Computed values

Calculations on an atomically thin sheet of ordered W0.5Mo0.5S2 (uniaxial strain of +2% parallel to the shortest primitive vector, no Poisson relaxation) with HSE06@PBE yield a valence band maximum below the vacuum level of 6.04 eV.

Calculations on NbTaHfN3 in #8 with MACE-MPA-0 (machine-learned potential) yield a polycrystalline shear modulus in the Voigt-Reuss-Hill approximation of 165.4 GPa, an isotropic Young's modulus in the Voigt–Reuss–Hill (VRH) scheme of 423.4 GPa, a νH of 0.280, a longitudinal wave velocity of the polycrystalline aggregate of 6.612 km s⁻¹, a shear sound speed (polycrystalline) of 3.655 km s⁻¹ and an elastic Debye temperature θD of 544.4 K.

Calculations on Sn3Ge4Se7 in #12 with PBE yield an E_f of -0.30 eV per atom.

Calculations on TaLi7O6 in #146 (biaxially strained by +1% in the (0001) plane) with HSE06@PBE yield a theoretical bandgap energy of 6.28 eV.

With PET-OMAD-S (machine-learned potential), we obtain for MoNbN2 in #164 (pressure: 10 GPa) an atomic volume of 9.9 Å3/atom.

Calculations on PtPdSi2 in Pmn21 (+2% biaxial strain in the (010) plane) with r2SCAN yield a N(E) within ~0.2 eV of EF of 0.267 states/eV per atom and an average in-plane normal stress (+ tensile, − compressive) of 5.929 GPa.

Calculations on NbMo in Pm-3m with PBEsol yield a C13 of 147.3 GPa, a C33 of 405.7 GPa, a C44 of 67.51 GPa, an in-plane Drude plasma frequency of 8.535 eV, an unscreened plasma frequency along c of 8.521 eV and a product of resistivity and electron mean free path in the ab plane of 6.189 10⁻¹⁶ Ω m².

With AM05, we obtain for tetragonal RuSrO3 in #140 (uniaxial strain ∥ [100]: +2.4%, transverse dimensions constant) a net spin moment of 0.32 Bohr magnetons per atom. Experiment gives unstrained RuSrO3 (orthorhombic) a saturation moment per atom of 0.28 μB (low temperature).

With PBE+D3(BJ), we obtain for WSeTe in #187 (biaxially strained by -0.75% in the (0001) plane) an elastic strain energy of 1.614 meV atom⁻¹ and an average in-plane normal stress (+ tensile, − compressive) of -1.560 GPa.

Calculations on IrPt3Si4 in #8 with r2SCAN yield a minimum first-shell coordination distance d_min of Pt of 2.410 angstrom and a maximum first-shell bond length around platinum of 2.958 angstrom.

Calculations on ordered Hf0.5Ti0.5Si in #26 with rev-vdW-DF2 (remark: doubtful) yield a Fermi-level density of states of 0.256 states/eV per atom.

With PBEsol, we obtain for cubic BaSi2 a polycrystalline shear modulus in the Voigt-Reuss-Hill approximation of 35.18 GPa, an isotropic Young's modulus in the Voigt–Reuss–Hill (VRH) scheme of 87.77 GPa, a C11 of 89.37 GPa, a C12 of 42.15 GPa, a C44 of 45.97 GPa and a νH of 0.247.